Simulation summary

Calculations on a Pb(Hf) center in 1T-hafnium(IV) sulfide with G0W0@r²SCAN + r²SCAN+rVV10 relaxation energies (remark: spin-orbit coupling matters here, and is left out; a charge may not be stable; not converged with the cell's size; not checked against measurements) yield a (1−/2−) level relative to the valence band maximum of 1.03 eV.